DFT results

At the MACE-MPA-0 (machine-learned potential) level, Zn₂CdMgSe₄ (space group I-42m, #121) shows a minimum optical phonon frequency ω_min at the Γ point (imaginary modes negative) of 56.71 cm-1.
According to EAM (force field), Ti3MoCu4 (space group R-3m) has a minimum optical phonon frequency ω_min at the Γ point (imaginary modes negative) of 106.7 cm-1.
According to LDA, Sn₂InAuCu (space group P3m1, #156) has a minimum optical phonon frequency ω_min at the Γ point (imaginary modes negative) of 61.15 cm-1.
According to GGA-PBEsol, Pt2ZnGa2 (space group P-3m1) has a minimum optical phonon frequency ω_min at the Γ point (imaginary modes negative) of 84.38 cm-1.
According to GGA-PBEsol, V₂NbGe₂Si₄ (space group Fmm2, #42) has a minimum optical phonon frequency ω_min at the Γ point (imaginary modes negative) of 119.8 cm-1.
At the PET-OMat-S (machine-learned potential) level, Al₅Pt₄Ta (space group P4/mmm, #123) shows a minimum optical phonon frequency ω_min at the Γ point (imaginary modes negative) of 41.30 cm-1.
At the GGA-PBEsol level, BaGe3O4 (space group P-62c) shows a minimum optical phonon frequency ω_min at the Γ point (imaginary modes negative) of 64.67 cm-1, an ε∞ (isotropic average) of 5.442, a direction-averaged n(0) of 2.333 and a ne − no of 0.015.
According to GGA-PBEsol, Rb2NaNF6 (space group Fm-3m) has a minimum optical phonon frequency ω_min at the Γ point (imaginary modes negative) of 89.47 cm-1.